Simulation summary

rev-vdW-DF2//r2SCAN+rVV10 run on dried amorphous SiO2, with strained, exposed Si and 1.4 free OH per nm², reaction HfCl4 → HfCl3* + Cl* at a full inhibitor layer of butanethiol (bound by BuSH → C4H9S* + H*; 0.7 per nm²), 1.45 nm² cell (remark: not checked against measurements; from a constrained structure, not a true saddle; one patch of a glass that a learned potential made; the slab has a lower form) finished: ΔE‡ relative to the separated reactants = -0.76 eV, activation energy Ea referenced to the adsorbed state = 0.04 eV, ETS(inhibited) − ETS(uninhibited), each at its best site = -0.16 eV